NbPd12Sn3 in P4/mmm by r²SCAN → interband ε2 (3 eV) 15, interband ε2 (5 eV) 6.3
Pt₄La₃Si₄ in Immm by r²SCAN → interband ε2 (3 eV) 9.4, interband ε2 (5 eV) 8.2